Calculated properties

We ran rev-vdW-DF2 on the reaction Rh(CH2CHCH)(CO)2* → Rh(CO)2* + CH2CHCH* on Rh(111) precovered with 9.9 O per nm² (1.01 nm² cell) (remark: this method puts whole depositions too far uphill; the layer rearranges into a higher form than its reference, and a lower one may exist; the search may have missed a lower arrangement of the layer) and found that its ΔE_r (each adsorbed species calculated separately) is -0.08 eV. We ran transition-state theory on rev-vdW-DF2//r2SCAN+rVV10 on the reaction butanal → C4H7O* + H* (by C-H scission) on TiN(111) + 1 ML O (next-layer N sites) + 1/3 ML H (on O) (0.93 nm² cell, gas at 10 Pa) (remark: this method missed its lab check on sticking probabilities; a by-product's leaving isn't counted; a lower path may exist; the product can fall back, so it assumes a further step that takes 1 s; with estimated vibrations) and found that its log10 of the net turnover frequency in s⁻¹ at 150 °C, neglecting competing reactions is -39.5, its log10 of the net turnover frequency in s⁻¹ at 250 °C, neglecting competing reactions is -34.8, its log10 of the net turnover frequency in s⁻¹ at 350 °C, neglecting competing reactions is -31.6 and its log10 of the net turnover frequency in s⁻¹ at 450 °C, neglecting competing reactions is -29.3. When a defect pair of an O-on-C substitution and a vacancy on the Si sublattice in 4H-CSi (4H polytype, charge +1, spin 3/2, on the hexagonal site of C and the quasi-cubic site of Si, about Cs symmetry) is calculated with PBEsol on HSE06 geometries (remark: such values missed their lab check; a state with opposed spins is lower; not HSE06's ground state; not corrected for spin contamination; values under 150 MHz may be the supercell's), the electron spin dipole-dipole part of the fine-structure parameter D is 1073 MHz and the unsigned ZFS E value (electron spin dipolar term only) is 14 MHz. When (cyclopentadienyl)tris(dimethylamido)hafnium adsorbed on a full inhibitor layer of bis(dimethylamino)dimethylsilane (bound by SiMe2(NMe2)2 + H* → SiC4H12N* + C2H7N; 1.7 per nm²), less one molecule per cell, on a-HfO₂ slab with 6.7 surface OH per nm² (1.19 nm² cell) is calculated with transition-state theory on optB88-vdW//r2SCAN+rVV10 (remark: not checked against measurements; one patch of a glass that a learned potential made; with estimated vibrations), the Arrhenius desorption activation energy of the intact molecule at 250 °C is 1.60 eV, the 150 °C rate constant for desorption as the intact molecule, as log10(k/s⁻¹) is 0.0, the 250 °C rate constant for desorption as the intact molecule, as log10(k/s⁻¹) is 3.7 and the 350 °C rate constant for desorption as the intact molecule, as log10(k/s⁻¹) is 6.1. When Si₂Ta (space group P6₂22) is calculated with r2SCAN meta-GGA, the clamped-ion bulk modulus under uniform strain is 198 GPa. When a Ru-on-Ga substitution in α-GaN (in its lowest form at each charge) is calculated with r2SCAN meta-GGA (remark: not checked against measurements), the P_min (q = 0), lowest principal value of the elastic dipole tensor P_ij (P > 0 for expansion) is 0.9 eV, the second-largest principal component of the elastic dipole tensor for charge state 0 (positive if the defect expands the lattice) is 3.2 eV and the largest principal value of the elastic dipole tensor in charge state 0 (positive for lattice expansion) is 9.2 eV. We ran scalar-relativistic LDA on an isolated Na⁰–Mo⁰ atom pair (lowest electronic state found, relative to the separate atoms) (remark: not checked against measurements) and found that its pair potential V(r) at r = 0.5 Å is 929.2 eV, its pair potential V(r) at r = 0.6 Å is 510.2 eV, its pair potential V(r) at r = 0.7 Å is 296.2 eV, its pair potential V(r) at r = 0.8 Å is 184.6 eV, its pair potential V(r) at r = 0.9 Å is 121.5 eV and its pair potential V(r) at r = 1 Å is 81.72 eV. We ran optB88-vdW//rev-vdW-DF2 on the fragmentation of adsorbed CH₂NH₂ into CH₂ and NH₂ adspecies on Si-terminated Mo₃Si(110) (remark: not checked against measurements) and found that its ΔE_r (each adsorbed species calculated separately) is -0.25 eV.